Computed values

Within DFT-PBEsol, orthorhombic Ga2S3 (space group Fddd) (remark: doubtful) is found to have an average high-frequency dielectric constant of 10.03 and a direction-averaged n(0) of 3.167. In experiments on Ga2S3 (γ, F-43m), the electronic permittivity is 5.8 (298 K, infrared reflectivity).
monoclinic SrSF6 (space group C2/m) was studied in SG4, where its average high-frequency dielectric constant equals 2.346 and its direction-averaged n(0) equals 1.532.
Within EV93, monoclinic Be4Si3CN8 (space group C2) (-1.2% uniaxial strain along [001]) is found to have an average high-frequency dielectric constant of 4.433 and a direction-averaged n(0) of 2.106.
rhombohedral CsRbSn2O3 (space group R-3m) was studied in DFT-PBEsol (remark: doubtful), where its average high-frequency dielectric constant equals 4.997 and its direction-averaged n(0) equals 2.236.